Computed values

Compound & Method & Valence offset (film less substrate) [eV] & Conduction offset (film less substrate) [eV] \\
\hline
Xe(110)/ScNiBi(110) heterojunction & r²SCAN+rVV10 with HSE06 band edges & -5.22 & 1.55 \\
Ba$_2$TiO$_4$(010)/monoclinic Al$_2$O$_3$(100) heterojunction & r²SCAN+rVV10 with HSE06 band edges & 1.39 & 0.521 \\
R-3c CaCO3(0001) on P63/mmc MoSe2(0001) & r²SCAN+rVV10 with HSE06 band edges & -1.64 & 4.10 \\
I-42m Cu2CdSnTe4(101) on I-42m Zr3GeO8(101) & r²SCAN+rVV10 with HSE06 band edges & 3.59 & -1.62 \\
Cu$_2$SiS$_3$(010)/CuGaS$_2$(110) heterojunction & r²SCAN+rVV10 with HSE06 band edges & 0.403 & 0.725 \\
I-43d Bi4Ge3O12(100) on Fm-3m MgO(100), fit 2 & r²SCAN+rVV10 with HSE06 band edges & -0.175 & -2.29 \\
P4/nmm BaZrN2(001) on F-43m GaAs(100) & r²SCAN+rVV10 with HSE06 band edges & -0.773 & -0.0957 \\
SrO$_2$(001)/AlF$_3$(01$\bar{1}$2) heterojunction & r²SCAN+rVV10 with HSE06 band edges & 7.65 & 1.61 \\